SrPb3O4 (Pm-3m) was studied in B1WC (remark: doubtful: it includes the strain energy of another functional's geometry), where its energy of mixing ΔE_mix (reference states: SrO and PbO, both in space group Fm-3m) equals -35.68 meV atom⁻¹.
PbSrO2 (#123) was studied in B1WC (remark: doubtful: it includes the strain energy of another functional's geometry), where its energy of mixing ΔE_mix (reference states: SrO and PbO, both in space group Fm-3m) equals -51.10 meV atom⁻¹.